crystal  symmetry  theory  result
Hf(AsO4)Cl  C2/c, #15  r2SCAN meta-GGA  crystal density 4.88 g/cm3; energy relative to competing phases 28 meV/atom; cohesive energy (E_coh) 5.37 eV atom⁻¹
Tc3Al  P4/mmm, #123  r2SCAN meta-GGA  average volume per atom 14.1 Å³/atom